DFT results

PET-OMat-S (machine-learned potential) gives K6PAs (space group P-6m2) a shear modulus (VRH average) of 5.67 GPa, a Young's modulus (Voigt–Reuss–Hill average) of 14.80 GPa, a c$_{11}$ of 21.16 GPa, a c$_{12}$ of 12.94 GPa, a c$_{13}$ of 4.23 GPa and a c$_{33}$ of 29.41 GPa.
MACE-MPA-0 (machine-learned potential) predicts that Zr$_2$VRu$_3$Si$_3$ (space group Amm2) has a shear modulus (VRH average) of 86.16 GPa and a Young's modulus (Voigt–Reuss–Hill average) of 226.9 GPa.